PBE+U predicts that Cd2Gd5Sb6 (space group #55) has an a of 11.57 Å, a lattice constant b of 14.92 Å and a lattice parameter c of 4.398 Å.

In experiments on unstrained TiO2 (anatase, I41/amd), a = 3.78, c = 9.49 Å and the density is 3.9 g/cm³ (theoretical density). PBEsol predicts that anatase TiO2 (space group I41/amd) (+0.75% biaxial strain in the (001) plane) has an a of 3.801 Å, a lattice parameter c of 9.447 Å, a ρ of 3.887 g/cc, an average nearest-neighbor distance ⟨dNN⟩ of 1.939 Å, a shortest O nearest-neighbour distance of 1.939 Å and a longest O–X distance (X = first-shell neighbor) of 1.975 Å.